(101) surface of α-cristobalite SiO2 with 4.9 Q³ silanols/nm², band of the O-H stretch of hydrogen-bonded OH bonded to Si (the lower in wavenumber of 2 such; one mode per cell) at the reacting site before the step O-Ru(C5H5)(CO)2* + H2O → O-Ru(OH)(CO)2* + CpH (earlier: RuCpEt(CO)2 binds at O-H and loses Et as C2H6), 1.6 nm² cell
functional: rev-vdW-DF2
remark: such values missed their lab check in r2SCAN+rVV10
harmonic vibrational frequency: 3304 cm-1